According to r2SCAN+rVV10, NdTcB2O8 (P-1) has a mean atomic volume of 13.5 Å³ per atom. At the DFT-r2SCAN level, NiPdGe (P-62m) shows a net magnetization of 0.00 μB/atom. According to DFT-PBE, Co<sub>2</sub>Zn<sub>2</sub>GaAl<sub>3</sub> (C2/m) has an enthalpy of formation of -0.30 eV per atom. According to DFT-PBE, Ta<sub>2</sub>NbSi (Pnma) has a theoretical density of 11.70 g/cm^3, an E<sub>compound</sub> − E<sub>competing</sub> phases of 94 meV per atom, a cohesive energy of 7.31 eV per atom and a DOS at E<sub>F</sub> of 0.45 per eV per atom. According to DFT-r2SCAN, KScBr4 (Cmc21) has a theoretical density of 3.36 g/cm^3, an E<sub>compound</sub> − E<sub>competing</sub> phases of 51 meV per atom and a cohesive energy of 3.64 eV per atom. At the r2SCAN+rVV10 level, YAuTe<sub>2</sub> (P-3m1) shows a theoretical density of 8.10 g/cm^3, an E<sub>compound</sub> − E<sub>competing</sub> phases of 159 meV per atom and a cohesive energy of 4.20 eV per atom. At the DFT-HSE06 level, KZn₂(BO₃)Cl₂ (R32, No. 155) shows a net magnetization of 0.00 μB/atom. According to a learned potential, which relaxed it where DFT didn't, BaPbFeO<sub>3</sub>Br (P4/nmm) has a MLFF-relaxed volume of 17.83 Å³ per atom, a formation energy of the structure optimised solely with a machine-learnt potential of -1.873 eV per atom and a distance to the convex hull for the structure optimised solely with a machine-learnt potential of 109 meV per atom. According to DFT-r2SCAN, B<sub>9</sub>O (C2/m) has an enthalpy of formation of -0.50 eV per atom. According to DFT-r2SCAN, Cu<sub>5</sub>O<sub>2</sub>(AsO<sub>4</sub>)<sub>2</sub> (P-1) has a transport spin polarization for the optimal current direction of 0.0 %, a maximal altermagnetic spin-splitting energy of 0.00 eV and a mean altermagnetic band splitting of 0.000 eV. At the constrained RPA (on r2SCAN's bands without spin) level, BaCuF<sub>4</sub> (Cmc2<sub>1</sub>) (bands: r2scan) shows a cRPA Hubbard U for the frontier d bands of 7.1 eV, an intra-atomic exchange parameter J<sub>cRPA</sub> for the frontier d states of 0.65 eV, a cRPA U/W ratio of the frontier d bands of 3.95 and a ratio (cost of electron transfer between two ions)/(orbital broadening by hopping) of 4.05. According to r2SCAN+U, Fe<sub>2</sub>GeO<sub>5</sub> (P1) has an energy of the FM state above the lowest magnetic order (collinear or noncollinear) of 134 meV per magnetic atom.